Simulation summary

At the PBE+D3(BJ) level, neutral V<sub>S</sub> in rhombohedral WSSe (space group R3m, no. 160) (36-atom supercell, elemental reference states) shows a defect formation energy of 3.54 eV.
According to DFT-PBE, In<sub>Ca</sub> in tetragonal CaMnF<sub>4</sub> (calcium manganese fluoride) (space group I4/mcm, no. 140) (1 out of 4) has a net spin moment of the cell of 19 μB and a largest spin moment on one atom of 4.115 μB.
According to PET-OMat-S (machine-learned potential), the (110) surface of gamma-TiCu (space group P4/nmm) (8.8 Å film) has a surface energy of 1.84 J/m².
At the r2SCAN+rVV10 level, Ge<sub>Si</sub> in tetragonal LuRu<sub>2</sub>Si<sub>2</sub> (lutetium ruthenium silicide) (space group I4/mmm, no. 139) (1 out of 10) shows a density of states within about 0.4 eV of the Fermi level of 0.431 states/eV per atom.
At the DFT-PBEsol level, the (110) surface of B2 ScAg (space group Pm-3m) (12.0 Å film) shows a surface energy of 1.28 J/m².
At the DFT-PBEsol level, the (100) facet of monoclinic TiZrGe<sub>2</sub>Si<sub>2</sub> (space group C2, no. 5) (6.6 Å thick film) shows a surface energy of 1.74 J/m².
At the DFT (LDA) level, the (110) facet of orthorhombic Ti<sub>3</sub>MoCo<sub>2</sub> intermetallic (space group Fmm2, no. 42) (8.6 Å thick film) shows a work function of 4.27 eV.
According to DFT-PBEsol, the (100) facet of monoclinic ZrTa<sub>2</sub>C<sub>3</sub> (zirconium tantalum carbide) (space group P2<sub>1</sub>/m, no. 11) (5.5 Å thick film) has a surface energy of 3.52 J/m².